Computed values

DFT-PBEsol predicts that neutral Cu in an interstitial position (Cu_i) in Mg2Pb2S3Se (Pm, no. 6) (32 atoms per supercell, pure elements as reference) has an energy of formation of 1.66 eV.
DFT-PBEsol gives a neutral Te vacancy (next to 2 Cd and 2 Zn) in Cd3ZnS3Te (P1) (32-atom cell, from the pure elements) an energy of formation of 2.40 eV.
SevenNet-l3i5 (machine-learned potential) gives a neutral Ta vacancy in Sr3Ta2TiO9 (P-3m1) (30-atom cell, from the pure elements) an energy of formation of 4.27 eV.
DFT (r2SCAN) predicts that a neutral missing B atom (v_B) in SrB2MnO6 (R-3, no. 148) (40 atoms per supercell, pure elements as reference) (remark: doubtful) has an energy of formation of 9.74 eV.
DFT (LDA) gives neutral C in an interstitial position (C_i) in Hf4Mn intermetallic (I4/m, no. 87) (supercell of 25 atoms, under hafnium-rich conditions) (remark: doubtful: it includes the strain energy of another functional's geometry) an energy of formation of -1.83 eV.
DFT (r2SCAN) predicts that a neutral Cd interstitial (Cd_i) in Cd5S2Se3 (I-4m2, no. 119) (30 atoms per supercell, pure elements as reference) has an energy of formation of 2.38 eV.
DFT (LDA) gives a neutral O vacancy in CsO4Br (I41/amd) (24-atom cell, from the pure elements) (remark: doubtful: it includes the strain energy of another functional's geometry) an energy of formation of -0.25 eV.
MACE-MPA-0 (machine-learned potential) predicts that a neutral missing Ge atom (v_Ge) (next to 2 Ge and 2 Sn) in tin germanide SnGe (Cm, no. 8) (supercell of 36 atoms, under tin-rich conditions) has an energy of formation of 0.80 eV.
DFT (r2SCAN) predicts that a neutral Si interstitial (Si_i) in beta-silicon nitride (supercell of 28 atoms, under nitrogen-rich conditions) (remark: doubtful) has an energy of formation of 10.07 eV.
MS0 predicts that a neutral missing O atom (v_O) (2-fold site) in glaserite-type K3NaMo2O8 (P-3m1, no. 164) (42 atoms per supercell, pure elements as reference) (remark: doubtful: it includes the strain energy of another functional's geometry) has an energy of formation of 4.88 eV.
hybrid DFT (HSE06) predicts that a neutral As-on-Ga antisite (As_Ga) (next to 4 P) in Ga6P4SbAs (C222, no. 21) (48 atoms per supercell, pure elements as reference) has an energy of formation of 2.74 eV.
DFT (r2SCAN) predicts that a neutral missing Tc atom (v_Tc) (6-fold site) in technetium phosphide Tc2P3 (C2/m, no. 12) (supercell of 30 atoms, under phosphorus-rich conditions) has an energy of formation of 1.79 eV.
DFT (r2SCAN) gives a neutral S-on-Te antisite (S_Te) in a sheet of Ga2TeS (32 atoms per supercell, pure elements as reference) an energy of formation of -0.73 eV.
PET-OMat-S (machine-learned potential) gives a neutral missing Pd atom (v_Pd) (site 2 of 2) in YPd4Zn8 intermetallic (C2/m, no. 12) (26 atoms per supercell, pure elements as reference) an energy of formation of 1.73 eV.
SCAN+rVV10 predicts that neutral N in an interstitial position (N_i) in CoAl2 intermetallic (P4/mmm, no. 123) (supercell of 24 atoms, under aluminum-rich conditions) (remark: doubtful: it includes the strain energy of another functional's geometry) has an energy of formation of -0.53 eV.
AM05 predicts that a neutral Zn vacancy (site 4 of 5) in Y2NiZn7 (P-4m2) (30-atom cell, from the pure elements) (remark: doubtful: it includes the strain energy of another functional's geometry) has an energy of formation of 1.00 eV.
DFT (LDA) gives a neutral W interstitial (W_i) in NbW3S6Se2 (P-6m2, no. 187) (36 atoms per supercell, pure elements as reference) (remark: doubtful: it includes the strain energy of another functional's geometry) an energy of formation of 1.39 eV.
hybrid DFT (HSE06) predicts that a neutral Ti vacancy (site 2 of 3) in Ti7Co3 (P63mc) (40-atom cell, Ti-rich) (remark: doubtful: it includes the strain energy of another functional's geometry) has an energy of formation of 2.35 eV.
DFT (r2SCAN) predicts that a neutral missing In atom (v_In) (site 2 of 7) in In7GaAs6Sb2 (Pm, no. 6) (32 atoms per supercell, pure elements as reference) (remark: doubtful) has an energy of formation of 2.86 eV.
DFT-PBEsol gives a neutral missing F atom (v_F) in K4H3F (Pm-3m, no. 221) (32 atoms per supercell, pure elements as reference) an energy of formation of 5.97 eV.
hybrid DFT (HSE06) predicts that a neutral Ba vacancy (site 1 of 2) in Ba3Nb2TiO9 (P-3m1) (30-atom cell, from the pure elements) (remark: doubtful: it includes the strain energy of another functional's geometry) has an energy of formation of 3.02 eV.
r²SCAN+SOC gives neutral H in an interstitial position (H_i) in Zr2PdZn2 intermetallic (P4/mbm, no. 127) (30 atoms per supercell, pure elements as reference) (remark: doubtful: it includes the strain energy of another functional's geometry) an energy of formation of -0.58 eV.
DFT-PBEsol gives a neutral missing Ir atom (v_Ir) in Sr2CaLaIr intermetallic (P4/mmm, no. 123) (30 atoms per supercell, pure elements as reference) an energy of formation of 0.86 eV.
MACE-MPA-0 (machine-learned potential) predicts that a neutral missing Fe atom (v_Fe) (site 1 of 3) in Fe7Ir intermetallic (I4/mmm, no. 139) (supercell of 32 atoms, under iron-rich conditions) has an energy of formation of 1.82 eV.